Computed values

We ran HISS on an N vacancy with added H near the Al2O3/GaN(0001) interface (0.9 Å inside GaN from interface 2, Al2O3/GaN on the (000-1) N face) (remark: one site in one model; the passivant doesn't stay bonded at the defect; an unsure charge correction; the same calculation in HSE06 missed its lab check) and found that its (+4/+2) charge transition level above the VBM of GaN is 1.14 eV and its (+2/0) charge transition level above the VBM of GaN is 3.03 eV.